When monoclinic lanthanum diarsenide (LaAs₂) (P2₁/c, No. 14) is calculated with the RPA on a reaction (on r2SCAN's orbitals), the reaction energy ΔE_RPA for decomposition releasing As(s) is 0.10 eV per As atom. When tetragonal yttrium oxytungstate (Y₂WO₆) (I4̄2m, No. 121) is calculated with r2SCAN, the rigidity modulus is 40 GPa and the elastic modulus (E) is 109 GPa.